Simulation summary

Q: What does TM give for FePtMn2Co2Ni2 (space group Amm2) ((1,1) superlattice)?
A: The density of states N(E) averaged over approximately EF ± 0.4 eV is 1.218 states/eV per atom, the spin polarization near EF is 5.08 % and the maximum spin magnetic moment on a single atom is 2.957 μ_B.

Q: What does DFT-LDA give for MnFeIr4Co2 (space group Pmmm) ((1,1) superlattice)?
A: The density of states N(E) averaged over approximately EF ± 0.4 eV is 1.274 states/eV per atom, the spin polarization near EF is 16.66 %, the maximum spin magnetic moment on a single atom is 1.947 μ_B and the local orbital moment on the most magnetic species is 0.046 μ_B.

Q: What does DFT (r2SCAN) give for CaCoAuSi2 (space group I-4m2)?
A: The density of states N(E) averaged over approximately EF ± 0.4 eV is 0.390 states/eV per atom, the spin polarization near EF is -4.38 % and the maximum spin magnetic moment on a single atom is 1.442 μ_B.

Task: estimate the LAK result for Ru2Al3 (space group I4/mmm).
Answer: density of states N(E) averaged over approximately EF ± 0.4 eV 0.268 states/eV per atom